Calculated properties

formula; symmetry; case; theory; average volume per atom [Å³/atom]
WIn4O5; I4/m; -; r2SCAN+rVV10; 15
BaRb2GeTe4; P2_12_12; -; r2SCAN+rVV10; 40
Pd3Rh3Ru12Li2; P-6m2; -; DFT-r2SCAN; 14
NiNa2C4; C2/m; -; DFT-HSE06; 14
Y2Os3Ge5; C2/c; -; DFT-r2SCAN; 18
Pb2Ta2CS2; R-3m; -; vdW-DF3-opt2; 20
LiAgIn2Te4; I-4; -; DFT-r2SCAN; 34
GaTaFe2; Fm-3m; NM calculation; DFT-r2SCAN; 13